DFT results

With B3LYP-D4/C-PCM with 12 explicit outer waters, we obtain for [Hf(C2H3O2)2(OH)4]2− in water (pentagonal bipyramidal, singlet, ligand bound by 3 carboxyl O; ligand, in any protonation state: acetate) an average Hf–O bond distance for coordinated carboxy groups of 2.316 Å, an average Hf–OH bond length of 2.093 Å, a number of solute–H···OH₂ hydrogen bonds to the outer waters of 3 and a H-bond count with outer waters (solute as acceptor) of 12. With r2SCAN on HSE06 geometries, we obtain for interstitial O next to interstitial O in cubic Y2O3 [Ia-3] (charge -1, spin 1/2, about C1 symmetry, nucleus: Y with 7 O at 2.26 to 2.36 Å, 2.26 Å from the atom with the most spin) (remark: this charge is never the stable one; the isotropic part lacks core polarization) a ⁸⁹Y isotropic hyperfine coupling constant of 7.43 MHz and a ⁸⁹Y dipolar hyperfine coupling constant T (A∥ = A_iso + 2T) of -0.54 MHz. Calculations on a surface Hf atom (bonded to 6 O, and to O of the adsorbate; 3.1 Å below the adsorbate-free surface's top heavy atom) beside the adsorbed product of the step O-H* + AlMe2(OiPr) → O-AlMe(OiPr)* + CH4 on amorphous HfO2 with 6.7 OH groups/nm² (coverage = 0.84/nm2) with r2SCAN+rVV10 (remark: one small patch, and a learned potential made the glass; the product may have lower forms) yield a distance from Hf to its nearest bonded O neighbour of 2.06 Å, a longest Hf–O bond length of 2.26 Å and a bond length between surface Hf and adsorbate O of 2.19 Å. With r2SCAN+rVV10, we obtain for the reaction NH* → N* + H* (decomposition of an adsorbed fragment; the group's H moves to a surface Ge atom that is bonded to its site) bridging neighbouring atoms of two dimers in one row (Ge and Ge) on Ge(001)-(2×1), bare except at the reaction site (surface supercell of 2.56 nm²) (remark: the surface rearranged as it relaxed) a transition-state interatomic distance of the H–Ge bond made in the reaction of 1.69 Å, a d(N–H) at the TS (bond cleaved) of 1.80 Å and a lower-bound estimate of the transition structure's imaginary frequency of 1076 cm-1. Calculations on one Se atom on free-standing graphene with a single C vacancy whose 3 rim atoms are replaced by N (at the maximum of the minimum-energy path through the sheet) with r2SCAN+rVV10 (remark: bonds of the sheet break open) yield a wavenumber of the guest's highest vibration in the harmonic approximation (sheet immobilised) of 327 cm-1 and a guest harmonic frequency ω (mode 2 in descending order, sheet held rigid) of 271 cm-1. With r2SCAN+rVV10, we obtain for a bilayer of GaSe-type GaInSe2 (Se-In-Ga-Se from the bottom) on GaSe-type GaInSe2 (Se-Ga-In-Se from the bottom) with its upper layer shifted 5/12 of the cell's long diagonal from AbbA AbbA stacking (sites lettered from the bottom, anions in capitals, AbbA BccB is at 1/3) (remark: not checked against measurements) a stacking energy relative to AbbA BccB of 8.32 meV per unit cell, a distance from the top atomic plane of the lower layer to the bottom atomic plane of the upper layer of 3.260 Å and a potential step ΔV (upper minus lower vacuum) of -2.7 mV. With r2SCAN+rVV10//rev-vdW-DF2, we obtain for SiH3N(CH3)2 adsorbed on Si-terminated TaSi2(10-12) precovered with 7.9 Cl per nm² (1.53 nm² cell) (remark: the same calculation in rev-vdW-DF2 missed its lab check on clean surfaces; the surface itself rearranges; the layer rearranges into a higher form than its reference, and a lower one may exist; an adsorbed state may be short-lived; it may split as it lands; the layer has a lower arrangement that the search missed; may include a further rebuilding of the surface) an E_ads (negative if bound) of -0.58 eV and a ΔΔE_ads vs. clean surface (positive = weaker binding) of 1.24 eV. With PW6B95-D3(BJ)//ωB97X-D3(BJ), we obtain for the reaction of GeH(OH)3 with H2O to form Ge(OH)4 and H2 in the gas phase (remark: the same calculation in ωB97M-V missed its lab check on activation energies) a ΔH‡ (298 K, singlet path, vs. separated reactants) of 147.9 kJ/mol.